crystal	space group	method	result
BeCd₃TeS₃	R3m, No. 160	PBEsol+D3	C33 114.1 GPa; C44 19.01 GPa; Poisson's ratio (Voigt–Reuss–Hill average) 0.354; v_L (polycrystal) 4.285 km/s; shear sound speed (polycrystalline) 2.036 km/s; θ_D^el 239.7 K
YScCTe	P-3m1	BEEF-vdW	average volume per atom 20.5 Å^3/atom